First-principles data

We ran LAK on r2SCAN geometries on an O atom (bonded to 1 In, 1 Ga and 1 Zn; to 1 In, 2 Ga and 1 Zn without the defect; 2.74 Å from the defect) at an O vacancy (charge +2; the missing O was bonded to 2 In and 1 Zn; nearest metals Zn at 2.0 Å, In at 2.3 Å, In at 2.6 Å, Ga at 3.2 Å and Zn at 3.3 Å) in a-In–Ga–Zn–O with cation ratio In:Ga:Zn = 3:1:2 (remark: such values missed their lab check; a learned potential made the glass) and found that its ¹⁷O C_Q is 3.87 MHz.